Computed values

| Compound | System | Functional | Activation barrier from the separately adsorbed reactants [eV] |
|---|---|---|---|
| the reaction (Cp)* + O* → cyclo[CCHCHCHCH]* + OH* on Ru(10-15) | - | RPBE//rev-vdW-DF2 | 1.85 |
| the reaction Mo(PhEt)2* + O* → Mo(cyclo[C(CHCH3)CHCHCHCHCH])(PhEt)* + OH* on Mo(110) | PhEt: ethylbenzene | RPBE//rev-vdW-DF2 | 1.42 |
| step from cyclo[C(CHCH)CCHCHCH]* and O* (initial state) to cyclo[C(CCH)CCHCHCH]* and OH* (final state) on the Rh(211) facet | - | RPBE//rev-vdW-DF2 | 1.48 |